Computed values

NO adsorbed on Ir(111) precovered with 1.9 (Cp) per nm², 1.61 nm² cell
functional: optB88-vdW//rev-vdW-DF2
remark: the same calculation in rev-vdW-DF2 missed its lab check on clean surfaces; the layer has a lower arrangement that the search missed; the clean surface's cell may differ in width
change in adsorption energy relative to the clean surface (positive = weaker binding): -0.07 eV

intermediate in the aqueous oxidation of the Si-H bond of Si(SiH3)(OH)2-H (a cluster model of silicon) by ClO⁻, 3 further explicit waters, etchant at 1 mol/L, multistep oxidation; at this point: adduct
functional: B3LYP-D4/C-PCM
Si–H distance to the leaving group: 1.493 Å

corundum (alumina), Li-for-Al substitution (Li_{Al}), -1 charge state, S = 1/2, symmetry close to C1
functional: r2SCAN on HSE06 geometries
N↑ − N↓ summed over all Al atoms: -0.02 electrons
N↑ − N↓ summed over all Li atoms: 0.00 electrons
N↑ − N↓ summed over all O atoms: 1.02 electrons

Hf-substituted ZrSi2(021) (Si-terminated, one Si → Hf, site depth 5.3 Å), axis convention c < a < b
functional: rev-vdW-DF2
height of Hf relative to the top atomic plane of the clean surface: -4.66 Å
off-site displacement of Hf: 0.63 Å
Hf–Si NN distance: 2.56 Å
Hf–Zr NN distance: 2.82 Å
QTAIM charge of Hf: 0.89 e
largest host-lattice atomic displacement u_max: 0.35 Å

amorphous phase of LaAlO3, reaction Al-O + H2S → Al-SH + H-O of one molecule with one Al-O bond, attack on Al in one AlO4 unit, breaking a representative 1.78 Å bond to O with 2 Al and 2 La neighbors at 95°, 100° and 135° to that bond
functional: r2SCAN+rVV10
remark: a learned potential made the glass
computed gamma-point energy gap of the simulation cell before exposure to the molecule: 3.95 eV

gaseous TiF4(py), name: tetrafluoro(pyridine)titanium
functional: binary-encounter-Bethe (BEB) theory on G0W0 levels//ωB97X-D3(BJ)
remark: not checked against measurements
total EI cross section (100 eV): 20.1 Å²
total EI cross section (200 eV): 17.3 Å²
total EI cross section (500 eV): 10.9 Å²
total EI cross section (1000 eV): 6.79 Å²

Ga2O3 (amorphous), O atom (bonded to 3 Ga at 1.86 to 2.02 Å) (the higher in coupling of 2 such), defect-free, melt-quenched sample 6
functional: r2SCAN
remark: such values missed their lab check; a learned potential made the glass
NQCC C_Q for ¹⁷O: 5.92 MHz
electric field gradient asymmetry parameter: 0.36

initially bare Cu(111), then modified (added N: 13.7 per nm²), recoil ejection of N from the surface, kick along the outward normal to the N atom, which has 4 N-Cu bonds to the surface and is outermost, 0.66 nm² cell at 0 K, one trajectory after a recoil of 6.271 eV
functional: r2SCAN molecular dynamics
remark: may be off, as the trajectory didn't conserve energy well
N kinetic energy perpendicular to the surface at 5.93 fs: 5.36 eV
N kinetic energy perpendicular to the surface at 12.76 fs: 3.43 eV
N kinetic energy perpendicular to the surface at 20.07 fs: 1.86 eV
N kinetic energy perpendicular to the surface at 32.52 fs: 0.87 eV
N kinetic energy perpendicular to the surface at 48.82 fs: 0.51 eV
N kinetic energy perpendicular to the surface at 71.28 fs: 0.36 eV

amorphous indium gallium zinc oxide with an atomic ratio of In:Ga:Zn = 3:1:1, O atom (bonded to 3 In; 2.81 Å from the defect) at an O vacancy holding two H (charge 0; as two H on metals; the missing O was bonded to 2 In and 1 Ga; nearest metals In at 1.8 Å, Ga at 2.0 Å, In at 2.9 Å, Zn at 3.1 Å and In at 3.3 Å)
functional: HSE06 on r2SCAN geometries
remark: such values missed their lab check; a learned potential made the glass; includes a lasting rearrangement of the glass
NQCC C_Q for ¹⁷O: 3.46 MHz

TaSi2 (tantalum disilicide) (No. 180), Ir interstitial (Ir_{i})
functional: RPBE on r2SCAN geometries
remark: not checked against measurements
Ir defect formation energy (reference: elemental bulk Ir): 2.41 eV

4H-silicon carbide, Al-for-Si substitution complexed with a Be-for-Si substitution (Al_{Si}–Be_{Si}), lowest-energy configuration for each charge state
functional: DD-r2SCAN
remark: the spin is unsure; the pair may not be bound; its two charges lie on unlike sites or axes; not checked against measurements
(−1/−2) thermodynamic transition level above the valence band edge: 1.08 eV
pressure coefficient of ε(-1/-2) − EV: 2 meV/GPa
d[EC − ε(-1/-2)]/dP: 1 meV/GPa

amorphous In-Ga oxide (In:Ga = 1:5), O atom (bonded to 1 In and 2 Ga; 3.03 Å from the defect) at an O vacancy (charge 0; the missing O was bonded to 1 In and 2 Ga; nearest metals In at 1.4 Å, Ga at 1.5 Å, Ga at 2.5 Å, In at 3.4 Å and Ga at 3.6 Å)
functional: LAK on r2SCAN geometries
remark: such values missed their lab check; a learned potential made the glass
NQCC C_Q for ¹⁷O: 5.49 MHz

Ga-Zn-O in the amorphous phase (Ga:Zn at. ratio 1:1), Zn atom (bonded to 4 O; 2.28 Å from the defect) at interstitial H (charge -1; as H on metal; nearest metals Zn at 1.7 Å, Zn at 1.8 Å, Zn at 2.3 Å, Zn at 2.4 Å and Zn at 2.7 Å)
functional: HSE06 on r2SCAN geometries
remark: such values missed their lab check; a learned potential made the glass; usually not the lowest form at this charge; includes a lasting rearrangement of the glass
⁶⁷Zn quadrupolar coupling constant C_Q: 12.3 MHz

clean (0001) surface of β-Si3N4, Al atom (bonded to 3 N of the surface) of reacted AlMe2(OiPr) (split into Al (on N), 2 × CH3 (on Si) and C3H7O (on Si)), surface coverage 0.67 nm⁻²
functional: PBEsol ΔSCF on r2SCAN+rVV10 geometries
remark: not checked against measurements; the surface is metastable, as it has a lower form; other products may be lower
Al 2p3/2 core-level shift relative to Al bonded to O and 2 C in gas-phase AlMe2(OiPr): 0.84 eV

AlH(CH3)2* → Al(CH3)2* + H* on Ru-precovered, Al-terminated RuAl(100) (22.3 Ru/nm²), 1.07 nm² surface supercell
functional: RPBE//rev-vdW-DF2
remark: a bond is so stretched that an adsorbate may be little more than its pieces; the program warned about an electronic state; an adsorbed state may be short-lived; it may split as it lands; the layer has a lower arrangement that the search missed; the layer is metastable; the top lies below the separated reactants or products
energy barrier for the surface reaction from the adsorbed initial state: 0.06 eV

nitrided SiO2 on (001) silicon, O atom (bonded to 2 Si at 1.61 to 1.65 Å with an angle of 148°; 1.9 Å from the defect's centre; 0.3 Å into the amorphous SiO2 from the interface) at a regular Si-Si bond with added H and OH (charge 0; 1.0 Å into the Si from the interface) in a stack
functional: HSE06
remark: one small model of the interface
ground-state intrinsic atomic orbital (IAO) charge on the oxygen atom: -0.91 e

a free-standing (001) film of 6 cation layers cut from monoclinic (P21/c) ZrO2, 2×1 cell, bare, doped with 1 N for O and 1 F for O per 54 Å² cell, dopants in the second cation layer
functional: r2SCAN on r2SCAN+rVV10 geometries
remark: the same calculation in r2SCAN+rVV10 missed its lab check
dopant segregation energy ΔE_seg from the middle of the film (negative when favoured): -0.059 eV per N

reaction intermediate of HF attack, with H3O⁺, on the Ti-O bond of the TiO2 model cluster Ti(OH)3-OTi(OH)3 in water, 3 further explicit waters, etchant at 1 mol/L, its parts already together, a path on which the metal first binds the new group; at this point: with the bond whole and a new group other than water on the metal
functional: ωB97M-V/SMD//B3LYP-D4
Wiberg bond order (WBO) of the titanium–oxygen bond to the leaving group: 1.33
central Ti atomic charge (IAO): 1.50 e
charge of the departing O atom in the intrinsic atomic orbital basis: -0.68 e
Wiberg bond index of the newly formed Ti–F bond: 0.73

α-AlF3(01-12) carrying one AlF3 adspecies, ligand transfer F* + TiCl4 → Cl* + TiFCl3, which hands Cl to the added Al atom (originally bonded to 5 F; already with 2 Cl in place of as many F), surface unit cell of 1.92 nm²
functional: RPBE//r2SCAN+rVV10
remark: not checked against measurements; other bonds change too; the product has a lower form
net reaction energy including product desorption, relative to the separated reactants: 0.60 eV
E_des of the gaseous product: 0.45 eV

subsurface C_i at the Ni-terminated δ-Ni2Si(100) surface, axis order b < a < c, 1.9 nm⁻² of C, most stable site (depth 2.15–4.3 Å)
functional: rev-vdW-DF2
remark: this method missed its lab check on pure metals
energy relative to adsorbed C: 1.19 eV

a 6-atom Bi cluster on monolayer MoSe2, lowest form found, unreacted with the surface
functional: rev-vdW-DF2
remark: the same calculation in r2SCAN+rVV10 missed its lab check
−E_form per atom of the adsorbed cluster, relative to isolated adatoms (positive = stable): 1.97 eV
binding energy of one atom to the rest of the adsorbed cluster, relative to an isolated adatom (positive if bound): 2.36 eV
cluster binding energy per atom with respect to atoms in vacuum (> 0 if bound): 2.38 eV
energy cost of dividing into two surface-bound clusters with 4 and 2 atoms: 1.23 eV
energy cost of dividing into two surface-bound clusters with 3 and 3 atoms: 2.27 eV

gas-phase silylation Ir(Me-amd)(CO)2 + Si2H6 → Ir(SiH3)(CO)2 + SiH3N(C(CH3)(NCH3))(CH3), Me-amd: N,N'-dimethylacetamidinate
functional: ωB97X-D3(BJ)
entropy of reaction at 298 K and 1 bar: 20.8 J/(mol K)
vibrational zero-point term in ΔrH: 3.9 kJ mol⁻¹

bare Mo(110) slab, C atom (bonded to H, 2 C and Hf; one of 7 alike) of intact adsorbed Hf(MeCp)2Me(OMe), surface coverage 0.65 nm⁻²
functional: r2SCAN+rVV10
remark: partly dissociated, with a bond stretched by over 18%; at best metastable, as a reacted form is lower
internuclear distance of the carbon-hydrogen bond: 1.08 Å
shortest C–C bond length: 1.39 Å
longest C–C bond length: 1.43 Å
internuclear distance of the carbon-hafnium bond: 2.55 Å
perpendicular height above the outermost heavy atom of the adsorbate-free substrate: 3.5 Å

amorphous indium gallium zinc oxide with an atomic ratio of In:Ga:Zn = 1:3:2, O atom (bonded to 1 Ga and 2 Zn; 3.07 Å from the defect) at interstitial H (charge +1; as a hydroxyl; nearest metals Ga at 2.3 Å, Zn at 2.4 Å, Zn at 2.4 Å, Ga at 2.7 Å and Zn at 2.7 Å)
functional: HSE06 on r2SCAN geometries
remark: such values missed their lab check; a learned potential made the glass; the sign means little, as η is near 1
NQCC C_Q for ¹⁷O: 3.20 MHz

Br-substituted 2H-WSe2 (P63/mmc, 1% of Se replaced, N_Br = 3.2×10²⁰ cm⁻³), ordered uncharged dopants in a bulk layered crystal, r2SCAN+rVV10-optimized lattice of the undoped material, spin-orbit effects ignored
functional: LAK on r2SCAN+rVV10 geometries
remark: not checked against measurements
Fermi level referenced to the CBM in the charged, jellium-compensated undoped cell with as many conduction electrons: 0.100 eV

an As vacancy near the interface of Al2O3 on As-terminated GaAs(001), 9.4 Å into the GaAs from interface 1, the upper As-terminated (001) face of GaAs against Al2O3, at a site bonded to 4 Ga
functional: r2SCAN
remark: one site in one model; a metastable level in HSE06; the same calculation in HSE06 missed its lab check
Et − Ev (+1/0), GaAs: 0.48 eV
Et − Ev (0/-1), GaAs: 0.43 eV

the reaction Pt(CH3)3(Cp)* → Pt(CH3)3* + (Cp)* on Si-terminated PtSi(011) (axes b < a < c) precovered with 5.7 I per nm², 1.58 nm² cell
functional: RPBE//rev-vdW-DF2
remark: the surface itself rearranges; the layer rearranges into a higher form than its reference, and a lower one may exist; the reactant is unbound in this method, so this means little
energy barrier for the surface reaction from the adsorbed initial state: 2.25 eV

reaction Si2Cl6* → 2 SiCl3* on Si-terminated IrSi(011) (axes b < a < c) precovered with 3.8 PF3 per nm², 1.57 nm² surface supercell
functional: rev-vdW-DF2
remark: this method missed its lab check on clean surfaces' barriers; only an estimate, as no saddle converged; the clean surface's value is doubtful; it binds differently on the clean surface
TS energy shift, covered minus clean surface, gas-referenced: 1.50 eV

aqueous [Ge(C2H2O3)(OH)4]²⁻, octahedral, singlet, ligand bound by 1 alcohol O and 1 carboxyl O; ligand, in any protonation state: glycolate
functional: ωB97M-V/SMD//B3LYP-D4 with 12 explicit outer waters
combined IAO charge of all outer-sphere H2O molecules: -0.73 e

amorphous indium gallium zinc oxide with an atomic ratio of In:Ga:Zn = 1:4:1, O atom (bonded to 2 Ga and 1 Zn; 3.62 Å from the defect) at interstitial H (charge +1; as a hydroxyl; nearest metals Ga at 2.4 Å, Ga at 2.4 Å, Ga at 2.8 Å, Zn at 3.0 Å and Ga at 3.1 Å)
functional: r2SCAN
remark: not checked against measurements; a learned potential made the glass; without the cell's charged background, about 0.2 eV higher per unit of positive charge; with the core hole its sign may differ
initial-state O 1s core-level binding energy shift relative to the O average in the defect-free film: -0.57 eV
initial-state O 1s core-level binding energy shift relative to the same atom in the defect-free structure: 0.09 eV

reaction N2* → 2 N* on Si-terminated NbSi2(10-12) precovered with 5.9 N per nm², 1.53 nm² surface supercell
functional: rev-vdW-DF2
remark: this method missed its lab check on clean surfaces' barriers; the surface itself rearranges; counts from the reactant's rearranged layer
transition-state energy relative to the gas-phase reactant: 0.57 eV
TS energy shift, covered minus clean surface, gas-referenced: 0.42 eV

F-for-O substitution in amorphous In-Ga oxide with 1 In to every 2 Ga, mean value over the sites
functional: HISS + transition-state theory with r2SCAN prefactors
remark: a learned potential made the glass; not checked against measurements; a lower hop is often missed; one hop doesn't show how mobile it is
log₁₀(k/s⁻¹) for the lowest-barrier F hop to another site, q = +1, 100 °C: -11.1
log₁₀(k/s⁻¹) for the lowest-barrier F hop to another site, q = +1, 250 °C: -4.1
log₁₀(k/s⁻¹) for the lowest-barrier F hop to another site, q = +1, 400 °C: -0.2